DFT results

formula, space group, case, theory, remark, result
gaseous Hnacnac, -, "name: N,N'-dimethyl-2,4-pentanediimine (enamine)", ωB97X-D3(BJ), -, shortest C–H bond 1.091 angstrom; length of the longest C–H bond 1.104 angstrom; length of the shortest C-C bond 1.376 angstrom; maximum carbon-carbon bond distance 1.517 angstrom; shortest C–N bond 1.295 angstrom; length of the longest C–N bond 1.451 angstrom
"SiMe3(OMe) adsorbed on bare cubic TaN(100), distorted", -, "coverage 0.65 per nm², intact", RPA@PBEsol//r2SCAN+rVV10, "not checked against measurements; the program warned about an electronic state; the thin slab distorts; the surface is metastable, as it has a lower form; at best metastable, as a reacted form is lower in r2SCAN+rVV10", adsorption energy E_ads (negative = exothermic) -0.95 eV
ZnInGaO4 (IGZO), R3m, "Hf substituting for Ga (HfGa), ordered model, charge +1, no free-carrier scattering, 1e20 defects/cm³, averaged over directions", PBEsol (partly with r2SCAN force constants) + T-matrix and Boltzmann transport, "the same calculation in r2SCAN missed its lab check on dopants that give free carriers; the defect's scattering is probably a little low; the real, disordered material conducts heat much less well", lattice thermal conductivity κL at 200 K 31.9 W/(m K); lattice thermal conductivity κL at 400 K 14.4 W/(m K); lattice thermal conductivity κL at 600 K 9.26 W/(m K)
bare W(110) slab, -, "reaction C5H14NSi* + NH3 → SiMe3(NMe2) + NH2* at a full inhibitor layer of (dimethylamino)trimethylsilane (bound by SiMe3(NMe2) → SiC5H14N* + ½ H2; 2.0 per nm²), 1.48 nm² cell", r2SCAN+rVV10, this method missed its lab check on layers' densities and losses, apparent activation energy relative to the separated reactants 0.70 eV; adsorbed-product state energy with respect to the isolated reactants -0.81 eV; net reaction energy with reactants and products at infinite separation 0.10 eV; gaseous product desorption energy 0.91 eV
[Mn(HO2)(H2O)5]⁺(aq), -, "octahedral, sextet, ligand bound by 1 O, protonated at O; ligand, in any protonation state: peroxide", B3LYP-D4/C-PCM with 12 explicit outer waters, -, mean Mn–O_ligand bond distance 2.140 angstrom; d_avg(Mn–OH₂) 2.244 angstrom; number of hydrogen bonds accepted from the solute by outer-shell water molecules 10; no. of H-bonds accepted from outer H₂O 6
"Ge(100)-(2×1), with one OH and one H on each dimer, and every OH on the same side of the row", -, "band of the Hf-N stretch of N bonded to two C and Hf (mixed with the rock of CH3 bonded to N; 2 modes per cell) at the reacting site after the step O-H* + Hf(NMe2)4 → O-Hf(NMe2)3* + HNMe2, 1.3 nm² cell", r2SCAN+rVV10, the product may have lower forms, ω_harm (lowest mode of the band) 508 cm⁻¹; maximum harmonic wavenumber among the band's modes 538 cm⁻¹; ν̃_harm (E ⊥ surface) 528 cm⁻¹; harmonic frequency for in-plane polarization 513 cm⁻¹
free-standing (110) film of 10 cation layers cut from zinc blende (F-43m) AlN, -, "indexed on a 4.4 × 4.4 × 4.4 Å cell, 2×2 cell, with 5 H2O taken up on each face per 54 Å² cell", r2SCAN+rVV10, not checked against measurements; sensitive to the arrangement of H; the k-mesh can miss a band edge, "electron affinity E_vac − EC (bulk EC, avg. of both faces) 2.74 eV"
gaseous RuF2(OH)⁻, -, "quintet, anion of: difluoro(hydroxo)ruthenium", ωB97M-V//ωB97X-D3(BJ), "the singlet is spin-contaminated, so the true gap may differ much; a ground state's spin is unsure", relative electronic energy of the singlet (quintet = 0) 0.44 eV
beta-trisilicon tetranitride, -, "Ga substituting for Si (GaSi), net spin 1 μB at charge 0 and 0 μB at charge -1", r2SCAN + one-dimensional multiphonon theory with HSE06 coupling, "from an extrapolated curve; near or past the s-wave limit, so it only shows fast capture; such values missed their lab check badly, and real capture can be far faster", "hole-capture cross section of the -1 charge state at 300 K, direct multiphonon process 5.7e-14 cm²"
a-SiO2 slab with 4.1 surface OH per nm², -, "MoCl5 adsorbed on a full inhibitor layer of 1,3-diisopropylimidazol-2-ylidene (bound by IiPr + H* → C9H17N2*; 0.7 per nm²), 1.45 nm² cell, gas at 10 Pa", transition-state theory on HSE06-D3(BJ)//r2SCAN+rVV10, not checked against measurements; one patch of a glass that a learned potential made; the slab has a lower form; with estimated vibrations, "log10 of the equilibrium fractional coverage of the molecular (non-dissociated) precursor state at 400 °C, ignoring its reactions 0.0"
monoclinic ZrO2, P21/c, "interstitial H, charge -1, C1 symmetry, atom: the defect's H, with 3 Zr and 4 O as neighbours", DFT (r2SCAN), -, largest principal self-force constant with all other atoms frozen 7.58 eV/Å²; on-site force constant along the intermediate principal axis (all other atoms fixed) 6.56 eV/Å²; on-site force constant along the softest direction (all other atoms fixed) 2.93 eV/Å²; harmonic ZPE(H) − ZPE(D) 65 meV
"In-Ga-Zn oxide (amorphous, 1:1:2 metal atomic ratio)", -, "O atom (bonded to 1 In and 3 Zn; 2.80 Å from the defect) at interstitial H (charge -1; as H on metal; nearest metals Zn at 1.8 Å, In at 1.9 Å, Zn at 2.9 Å, Ga at 3.0 Å and Zn at 3.2 Å)", HSE06 on r2SCAN geometries, "such values missed their lab check; a learned potential made the glass; usually not the lowest form at this charge; the sign means little, as η is near 1", ¹⁷O quadrupolar coupling constant C_Q -4.02 MHz
amorphous In2O3, -, "O atom (bonded to 3 In; 3.25 Å from the defect) at an O vacancy (charge +2; the missing O was bonded to 3 In; nearest metals In at 2.1 Å, In at 2.1 Å, In at 2.3 Å, In at 3.5 Å and In at 3.6 Å)", LAK on r2SCAN geometries, such values missed their lab check; a learned potential made the glass; includes a lasting rearrangement of the glass, ¹⁷O quadrupolar coupling constant C_Q 5.10 MHz
L12 LaSn3, Pm-3m, -, LAK, not checked against measurements; the lattice has imaginary phonons at 295 K in one or more functionals, ρλ at constant λ 9.40 ×10⁻¹⁶ Ω m²
vapor-phase conversion of IrCl3 into IrHCl4 via HCl oxidative addition, -, -, r2SCAN-D4//ωB97X-D3(BJ), the same calculation in ωB97M-V missed its lab check on activation energies; strong spin-orbit coupling is left out, activation enthalpy at 298 K relative to the separated reactants on the triplet surface -40.3 kJ mol⁻¹
layered hexagonal (held flat) AlN with Sc on 8.33% of the cation sites, -, "stress-free, one quasi-random Al44Sc4N48 cell", r2SCAN+rVV10, -, average volume per cation 19.97 Å3; c/a 1.253
non-polar orthorhombic (Pbcn) Hf0.5Zr0.5O2 with S on 3.12% of the anion sites, -, "stress-free, one quasi-random Hf16Zr16O62S2 cell", r2SCAN+rVV10, -, average volume per cation 37.19 Å3
aqueous cleavage of the Ti-N bond of Ti(OOH)(OH)2-NHTi(OH)3 (a cluster model of titanium nitride in peroxide) by HO2⁻ (keeping its O-O bond), -, "3 further explicit waters, etchant at 1 mol/L, a path on which the metal first binds the new group", ωB97M-V/SMD//B3LYP-D4, "this method missed its lab check; the metal has fewer neighbors than in many solids, so may react far more easily than its film; the metal may hold too few waters; ωB97M-V's barriers on metals are below measured ones; forms with a further bridge, which can be much lower, were left out", "gas-phase electronic contribution to ΔG‡ at 25 °C 58.4 kJ mol⁻¹; ΔΔG‡_solv (continuum model, 25 °C) -39.3 kJ mol⁻¹; zero-point component ΔE_ZPE of the Gibbs activation energy at 25 °C -1.5 kJ mol⁻¹; thermal enthalpy term ΔH‡_therm of the Gibbs energy of activation at 25 °C -7.7 kJ mol⁻¹; −TΔS contribution to ΔG‡ at 25 °C 19.0 kJ mol⁻¹"
"gas-phase dissociative ionization e⁻ + 1,4-C6H4(NH2)2 → C6H7N2⁺ (SMILES [NH]c1ccc(N)cc1) + H + 2 e⁻", -, "parent molecule: 1,4-diaminobenzene", B2GP-PLYP-D3(BJ)//ωB97X-D3(BJ), this method's mean absolute error is over its lab check's limit, 0 K thermochemical threshold energy 10.21 eV
tetragonal barium titanium oxide, P4mm, Cl at an interstitial site (Cl_i), r2SCAN with HSE06 band edges, the perfect host is probably unstable at 0 K; a lower state may be missing; the guest may have taken a host atom's site, upper limit of the stable charge-state range 1 e; lowest stable net charge -1 e
the transition state of the gas-phase oxidative addition W(CO)5 + Si2H6 → W(SiH3)2(CO)5, -, singlet path, ωB97X-V, -, imaginary-mode wavenumber (magnitude) 208 cm⁻¹; Hirshfeld charge of the first reactant fragment -0.06 e
"In-Ga-Zn oxide (amorphous, 2:3:1 metal atomic ratio)", -, "In atom (bonded to 6 O; 3.90 Å from the defect) at interstitial H (charge -1; as H on metal; nearest metals In at 1.8 Å, In at 2.1 Å, Ga at 2.9 Å, In at 3.0 Å and Ga at 3.4 Å)", DFT (r2SCAN), "such values missed their lab check, which had only other elements; a learned potential made the glass; usually not the lowest form at this charge; the sign means little, as η is near 1", indium-115 quadrupolar coupling C_Q -231 MHz; asymmetry parameter of the nuclear quadrupole interaction 0.98
Al in place of one Cu atom 3.6 Å below the Cu(100) surface, -, -, rev-vdW-DF2, this method missed its lab check on pure metals, reaction energy ΔE for host + Al(s) → Al-substituted host + Cu(s) -0.71 eV; energy of the impurity at this site relative to the same kind of site 5.4 Å deep (negative means more stable here) 0.00 eV
a-HfO2 slab with 6.7 surface OH per nm², -, "HfCl4 adsorbed on a full inhibitor layer of acetic acid (bound by AcOH + OH* → C2H3O2* + H2O; 6.7 per nm²), less one molecule per cell,, 1.19 nm² cell", HSE06-D3(BJ)//r2SCAN+rVV10, not checked against measurements; one patch of a glass that a learned potential made, E_ads of the molecule (negative = bound) -1.79 eV
"Sc/P co-substituted rutile TiO2 (1 Sc and 1 P per 8 f.u., each replacing one Ti)", -, "lowest arrangement found, stress-free, space group Cm", DD-PBE0 on r2SCAN+rVV10 geometries, not checked against measurements, theoretical energy band gap 3.49 eV
RuAl(110) (clean surface), -, "reacted BuSH (split into C4H9S (on Ru) and H (on Ru)), coverage 1.00 per nm²", r2SCAN on r2SCAN+rVV10 geometries, other products may be lower, Φ_(surface+adsorbate) 4.07 eV
diamond cubic elemental silicon, Fd-3m, "Al–O defect pair (Al_Si–O_i), charge -1, C1 but nearly Cs symmetry", RPBE at r2SCAN's lattice, -, "bond length r(O–Si) at the defect centre (64-site cell, one-point Brillouin-zone sampling) 1.619 angstrom; bond length r(Al–O) at the defect centre (64-site cell, one-point Brillouin-zone sampling) 1.724 angstrom"
hexagonal gallium mononitride, -, "Mn–vacancy defect pair (MnGa–VGa), net spin 1 μB at charge +2 and 2 μB at charge +1", hybrid DFT (HSE06), the spin is unsure; may be a broken-symmetry spin state, (+2/+1) level relative to the valence band maximum 0.55 eV; (+2/+1) level's depth below the conduction band minimum 2.66 eV
substitutional hydrogen at the O site in the 180° polarization domain wall lying on (010) in Pca2_1 Hf0.5Zr0.5O2, -, "with the tetragonal pattern reversed and the polar layers in register, which is locally Pbca, cations ordered in planes that alternate along c, charge +1, defect at (0.25, 0.75, 0.25) of the non-polar parent's cell, 3-fold O site, one defect per 53 Å² of wall, wall moving with oxygen crossing the cation plane", r2SCAN on r2SCAN+rVV10 geometries, "not checked against measurements; uncorrected for its images' field, which can attract the wall", "activation energy for the domain wall to step through the defect (easier direction) 0.740 eV; barrier to the wall stepping through the defect in the less favourable direction 0.838 eV; maximum cumulative energy rise as the domain wall passes the defect, easier direction 0.919 eV; highest overall energy barrier for domain-wall motion past the defect in the harder direction 0.923 eV"
"Ru(0001), with a full layer of H in fcc hollows", -, "surface Ru atom (bonded to 2 H and 9 Ru, and to F of the adsorbate; level with the adsorbate-free surface's top heavy atom) beside reacted ClF3 (split into ClF2 (on Ru) and F (on Ru)), coverage 0.99 per nm²", RPBE ΔSCF on r2SCAN+rVV10 geometries, "its lab check passed, but had no case like this; other products may be lower", Ru 3d5/2 core-level binding energy relative to EF (calibrated against one experimental peak) 280.06 eV; Ru 3d5/2 binding energy shift relative to the substrate peak 0.06 eV
"layered hexagonal phase of AlN containing zinc at 8.33% and hafnium at 8.33% of the cation sites, constrained to stay flat", -, "stress-free, one quasi-random Al40Zn4Hf4N48 cell", r2SCAN+rVV10, not checked against measurements, cell length a 3.335 angstrom; cell parameter c 4.254 angstrom
MgAlSi, Pnma, "r2SCAN structure, axes b < a < c", r2SCAN + Boltzmann transport with a constant relaxation time, this method missed its lab check on Hall coefficients for a constant mean free path; a component's sign depends on the scattering that is assumed; so anisotropic that a polycrystal's value can lie far from the mean, "low-field Hall coefficient R0 for H ∥ a at T = 295 K -0.022 ×10⁻¹⁰ m³/C; ordinary RH at 295 K (H ∥ b, low-field limit, negative if electron-like) -0.099 ×10⁻¹⁰ m³/C; low-field ordinary RH (295 K, H ∥ c) 0.198 ×10⁻¹⁰ m³/C; orientationally averaged weak-field ordinary Hall coefficient at 295 K 0.026 ×10⁻¹⁰ m³/C"